Task: estimate the PBE result for ordered K$_{0.5}$Na$_{0.5}$Pt$_{2}$Se$_{1.5}$S$_{1.5}$ (Cm) (biaxial ε$_{∥}$ = +0.8%, (001) plane).
Answer: strain energy per atom 0.784 meV atom⁻¹ and mean in-plane normal stress in the tension-positive convention 0.752 GPa

Task: estimate the PBE result for ordered Sn$_{0.25}$Si$_{0.25}$Ge$_{0.5}$ (P3m1) (-2.4% axial strain in the [11$\bar{2}$0] direction).
Answer: strain energy per atom 4.512 meV atom⁻¹ and uniaxial stress (tension positive) -2.267 GPa

Task: estimate the PET-OMat-S (machine-learned potential) result for ordered Ta$_{1.5}$Nb$_{0.5}$O$_{5}$ (Pmm2) (+1.5% axial strain in the [001] direction).
Answer: strain energy per atom 2.216 meV atom⁻¹ and uniaxial stress (tension positive) 3.692 GPa

Task: estimate the GFN1-xTB (tight binding) result for Ru7Co (Amm2) (+1% uniaxial strain along [001], other dimensions held).
Answer: strain energy per atom 1.660 meV atom⁻¹ and uniaxial stress (tension positive) 3.577 GPa

Q: What does MACE-MPA-0 (machine-learned potential) give for NbSiC$_{2}$ (P3m1) (+1.5% uniaxial deformation along [1$\bar{1}$00], cell otherwise fixed)?
A: The strain energy per atom is 2.446 meV atom⁻¹ and the uniaxial stress (tension positive) is 4.086 GPa.

Task: estimate the PBE result for indium gallium zinc oxide (R3m) (ε$_{biax}$ = +2.4% in the (0001) plane, all other strains zero) (remark: doubtful).
Answer: strain energy per atom 13.72 meV atom⁻¹

Q: What does Stillinger-Weber (force field) give for a sheet of WMoS4 (+3.2% uniaxial strain along a shortest lattice vector)?
A: The strain energy per atom is 9.404 meV atom⁻¹ and the 2D uniaxial stress σ (positive in tension) is 3.268 N/m.

Q: What does PET-OMAD-S (machine-learned potential) give for ordered Mg$_{0.5}$Zn$_{0.5}$O (R$\bar{3}$m) (-1% axial strain in the [0001] direction)?
A: The strain energy per atom is 0.844 meV atom⁻¹ and the uniaxial stress (tension positive) is -2.797 GPa.

Task: estimate the MACE-MPA-0+D3(BJ) (machine-learned potential) result for Zn3InGaO6 (R3m) (+1.2% biaxial strain in the (0001) plane).
Answer: strain energy per atom 2.528 meV atom⁻¹ and mean in-plane normal stress in the tension-positive convention 2.734 GPa

Task: estimate the PET-OMat-S (machine-learned potential) result for Ag2ZnC4N4S4 (C2/c) (-0.75% uniaxial strain along [100]).
Answer: strain energy per atom 0.082 meV atom⁻¹ and uniaxial stress (tension positive) -0.150 GPa

Q: What does SevenNet-0 (machine-learned potential) give for ordered Na$_{0.5}$Li$_{0.5}$IrO$_{2}$ (P2/m) (ε$_{biax}$ = +2.4% in the (010) plane, all other strains zero)?
A: The strain energy per atom is 7.404 meV atom⁻¹ and the mean in-plane normal stress in the tension-positive convention is 4.305 GPa.

Q: What does PBE+D3(BJ) give for GaAlO3 (R3m) (-1% uniaxial strain along [1-100])?
A: The strain energy per atom is 0.547 meV atom⁻¹ and the uniaxial stress (tension positive) is -1.738 GPa.

Task: estimate the PBE result for InGa$_{2}$Al$_{3}$N$_{6}$ (Cm) (biaxial ε$_{∥}$ = -2.4%, (010) plane).
Answer: strain energy per atom 15.37 meV atom⁻¹ and mean in-plane normal stress in the tension-positive convention -8.581 GPa

Q: What does AM05 give for alpha-caesium chloride (Pm$\bar{3}$m) (biaxial ε$_{∥}$ = -0.75%, (001) plane)?
A: The strain energy per atom is 0.491 meV atom⁻¹ and the mean in-plane normal stress in the tension-positive convention is -0.306 GPa.

Q: What does PBEsol give for Ir$_{5}$B$_{4}$ (P6$_{3}$/mmc) (ε$_{biax}$ = +3% in the (0001) plane, all other strains zero) (remark: doubtful)?
A: The strain energy per atom is 42.13 meV atom⁻¹.

Q: What does PET-MAD-S 1.6 (machine-learned potential) give for ordered Ga$_{0.25}$Al$_{0.75}$As (P$\bar{3}$m1) (biaxial ε$_{∥}$ = -2.4%, (11$\bar{2}$0) plane)?
A: The strain energy per atom is 8.813 meV atom⁻¹ and the mean in-plane normal stress in the tension-positive convention is -3.326 GPa.

Q: What does SevenNet-l3i5 (machine-learned potential) give for ordered In$_{0.5}$Al$_{0.5}$P$_{0.5}$Sb$_{0.5}$ (R3m) (biaxial ε$_{∥}$ = +2%, (0001) plane)?
A: The strain energy per atom is 6.756 meV atom⁻¹ and the mean in-plane normal stress in the tension-positive convention is 1.862 GPa.

Q: What does rigid-ion Morse (force field) give for magnesia (R$\bar{3}$m) (biaxial ε$_{∥}$ = +1%, (0001) plane)?
A: The strain energy per atom is 2.112 meV atom⁻¹ and the mean in-plane normal stress in the tension-positive convention is 3.467 GPa.

Q: What does PBE+D3(BJ) give for ordered In$_{0.25}$Ga$_{0.75}$Te (P3m1) (+1% axial strain in the [1$\bar{1}$00] direction)?
A: The strain energy per atom is 0.512 meV atom⁻¹ and the uniaxial stress (tension positive) is 0.578 GPa.

Task: estimate the PBEsol result for Au$_{3}$Ag$_{3}$Sn$_{2}$ (Pmm2) (+1.6% uniaxial deformation along [010], cell otherwise fixed).
Answer: strain energy per atom 2.057 meV atom⁻¹ and uniaxial stress (tension positive) 2.330 GPa

Task: estimate the PET-OMat-S (machine-learned potential) result for FeCoNi (P3m1) (biaxial ε$_{∥}$ = +1%, (0001) plane).
Answer: strain energy per atom 2.520 meV atom⁻¹ and mean in-plane normal stress in the tension-positive convention 3.532 GPa

Task: estimate the GFN1-xTB (tight binding) result for 4H-Ge (P63/mmc) (-1.2% biaxial strain in the (0001) plane).
Answer: strain energy per atom 3.184 meV atom⁻¹ and mean in-plane normal stress in the tension-positive convention -1.768 GPa

Q: What does PET-OMat-S (machine-learned potential) give for Fe$_{2}$Co$_{3}$Pt (Cmmm) (biaxial ε$_{∥}$ = -3%, (001) plane)?
A: The strain energy per atom is 2.541 meV atom⁻¹ and the mean in-plane normal stress in the tension-positive convention is -0.069 GPa.

Q: What does SevenNet-l3i5 (machine-learned potential) give for ordered Sn$_{0.2}$Si$_{0.3}$Ge$_{0.5}$ (R3m) (-1.5% axial strain in the [1$\bar{1}$00] direction)?
A: The strain energy per atom is 1.272 meV atom⁻¹ and the uniaxial stress (tension positive) is -1.106 GPa.

Task: estimate the PBE result for Ruddlesden-Popper dibarium stannate (ε$_{biax}$ = -3.6% in the (001) plane, all other strains zero).
Answer: strain energy per atom 35.23 meV atom⁻¹ and mean in-plane normal stress in the tension-positive convention -10.03 GPa

Task: estimate the PET-MAD-S 1.6 (machine-learned potential) result for InBNSb (P3m1) (ε$_{biax}$ = +2.4% in the (0001) plane, all other strains zero).
Answer: strain energy per atom 13.92 meV atom⁻¹ and mean in-plane normal stress in the tension-positive convention 5.032 GPa

Task: estimate the MACE-MPA-0+D3(BJ) (machine-learned potential) result for CuP2BiSe6 (P-31c) (+1.5% uniaxial strain along [11-20]).
Answer: strain energy per atom -0.497 meV atom⁻¹ and uniaxial stress (tension positive) 0.417 GPa

Task: estimate the MACE-MPA-0 (machine-learned potential) result for MnFe$_{5}$Sn$_{2}$Ge$_{2}$ (Cm) (+1% axial strain in the [100] direction).
Answer: strain energy per atom 0.590 meV atom⁻¹ and uniaxial stress (tension positive) 1.239 GPa

Q: What does GFN1-xTB (tight binding) give for Ge5Si3 (P3m1) (+3% biaxial strain in the (0001) plane)?
A: The strain energy per atom is 18.93 meV atom⁻¹ and the mean in-plane normal stress in the tension-positive convention is 4.035 GPa.

Task: estimate the SevenNet-0 (machine-learned potential) result for FeGe2 (Fmmm) (+4.5% shear strain between [100] and [001]).
Answer: strain energy per atom -0.093 meV atom⁻¹ and τ$_{shear}$ -0.035 GPa

Task: estimate the PBE result for a freestanding sheet of BiInSe$_{3}$ (-1.6% in-plane biaxial strain).
Answer: strain energy per atom 4.186 meV atom⁻¹ and average in-plane stress (tensile positive) -1.487 N/m

Task: estimate the r2SCAN result for GaAl$_{2}$As$_{3}$ (P3m1) (biaxial ε$_{∥}$ = -1.2%, (0001) plane).
Answer: strain energy per atom 3.683 meV atom⁻¹ and mean in-plane normal stress in the tension-positive convention -2.168 GPa